{"compound": "tetragonal Ge1 Sc2 Se2 Te2", "space_group": "I-4m2, No. 119", "method": "PET-MAD-S 1.6 (machine-learned potential)", "enthalpy of formation [eV/atom]": -1.13}
{"compound": "SnCdS2", "space_group": "P4/mmm", "system": "+3% uniaxial strain along [100], other dimensions held", "method": "DFT-PBEsol", "density of states within about 0.2 eV of the Fermi energy [states/eV per atom]": 0.185, "⟨vF⟩ [10⁵ m/s]": 6.654, "strain energy Es [meV atom⁻¹]": 5.651, "uniaxial stress (tension positive) [GPa]": 2.976}
{"compound": "tetragonal Ca1 Hf1 O6 Pb1 Ti1", "space_group": "P-421m, No. 113", "method": "revPBE", "remark": "doubtful: it includes the strain energy of another functional's geometry", "energy per atom referenced to the I-4 atomic arrangement [meV atom⁻¹]": 1.616}
{"compound": "rhombohedral Cl3 I3 Rb2 Se1", "space_group": "R3m, No. 160", "method": "DFT-PBE", "theoretical Eg [eV]": 1.26}
{"compound": "TiVC2", "space_group": "R-3m", "method": "DFT-PBEsol", "density [g/cc]": 5.499, "average nearest-neighbor distance [Å]": 2.088, "length of lattice vector a [Å]": 2.968, "c-axis lattice parameter [Å]": 14.59, "avg. NN distance at the V site (6 neighbors) [Å]": 2.075}
{"compound": "rhombohedral As1 Ga2 Sb1", "space_group": "R3m, No. 160", "system": "keeping the In2AsSb lattice", "method": "HSE03", "theoretical Eg [eV]": 0.00, "experimental value": "unstrained GaAs0.5Sb0.5 (alloy, F-43m): band gap 0.81 eV"}
{"compound": "monoclinic Cu1 Mo9 Ti2", "space_group": "C2/m, No. 12", "method": "DFT-PBEsol", "V/N [Å³/atom]": 15.0}
{"compound": "CuPt-ordered InGaAs2", "method": "DFT-r2SCAN", "enthalpy of formation [eV/atom]": -0.40}
{"compound": "Hf2TiVO8", "space_group": "Cm", "system": "-2.25% uniaxial strain along [001]", "method": "PBE+U", "remark": "doubtful", "electron effective mass [m_e]": 4.31}
{"compound": "tetragonal Nb3 W1", "space_group": "P4/mmm, No. 123", "system": "(100) biaxial strain, ε∥ = +1.6%, ε⊥ = 0", "method": "DFT-PBE", "density of states within about 0.2 eV of the Fermi energy [states/eV per atom]": 1.130}
{"compound": "orthorhombic Ga1 In1 Mg1 O4", "space_group": "Imma, No. 74", "method": "DFT-PBEsol", "length of lattice vector a [Å]": 6.058, "b-axis length [Å]": 6.200, "c-axis lattice parameter [Å]": 8.677, "density [g/cc]": 5.561, "average nearest-neighbor distance [Å]": 2.024}
{"compound": "Hf1 Se4 Zr1", "system": "ultrathin sheet", "method": "SCAN", "ionization energy [eV]": 5.94}
{"compound": "monoclinic zinc metastannate", "space_group": "C2/m, No. 12", "system": "[100]–[010] shear strain: +1.5%", "method": "DFT-PBE", "strain energy Es [meV atom⁻¹]": 0.569, "τ_shear [GPa]": 0.950}
{"compound": "trigonal Hf1 N6 Nb5", "space_group": "P-31m, No. 162", "method": "r2SCAN+SOC", "remark": "doubtful: it includes the strain energy of another functional's geometry", "enthalpy of formation [eV/atom]": -1.18}
{"compound": "HfMoN2", "space_group": "P-6m2", "method": "PET-OMAD-S (machine-learned potential)", "lowest zone-center optical phonon frequency (negative if imaginary) [cm⁻¹]": 124.5}
{"compound": "trigonal S2 Se2 Ta1 W1", "space_group": "P3m1, No. 156", "system": "at 6 GPa", "method": "PBE+D3(BJ)", "theoretical Eg [eV]": 0.00}
{"compound": "AuAlS2", "space_group": "P63/mmc", "method": "SevenNet-0 (machine-learned potential)", "elastic constant C44 [GPa]": 9.84, "Poisson's ratio (Voigt–Reuss–Hill average)": 0.315, "polycrystalline longitudinal sound velocity [km/s]": 3.960, "polycrystalline shear wave velocity [km/s]": 2.057, "Debye temperature derived from elastic moduli [K]": 252.0}
{"compound": "rhombohedral N5 Nb1 Ti4", "space_group": "R-3m, No. 166", "method": "DFT-r2SCAN", "enthalpy of formation [eV/atom]": -1.82}
{"compound": "copper", "system": "at 9 GPa", "method": "DFT-PBEsol", "length of lattice vector a [Å]": 3.509, "density [g/cc]": 9.766, "average nearest-neighbor distance [Å]": 2.482, "minimum first-shell distance around Cu [Å]": 2.482, "distance from copper to the furthest atom in its first coordination sphere [Å]": 2.482, "ΔV/V [%]": -4.696, "experimental value": "Cu (cubic, Fm-3m) at ambient pressure: a = 3.61 Å, density 8.92 g/cm³ (293 K)"}
{"compound": "GaAlAs2", "space_group": "P1", "system": "Cm order", "method": "DFT-r2SCAN", "V/N [Å³/atom]": 22.8}
{"compound": "Mo3 S4 Se2", "system": "ultrathin sheet, in-plane strain: +1%, biaxial", "method": "HSE06@PBE", "remark": "doubtful", "ionization energy [eV]": 6.16}
{"compound": "MoNbCo6", "space_group": "P-6m2", "method": "DFT-PBEsol", "enthalpy of formation [eV/atom]": -0.17}
{"compound": "rhombohedral S4 Te1 Zn5", "space_group": "R3m, No. 160", "method": "DFT-HSE06", "theoretical Eg [eV]": 1.16}
{"compound": "orthorhombic Hf1 O8 Zr3", "space_group": "Amm2, No. 38", "system": "+2.25% [010] uniaxial strain, lateral dimensions fixed", "method": "HSE06@PBE", "theoretical lowest direct band-gap energy E_dir [eV]": 6.104}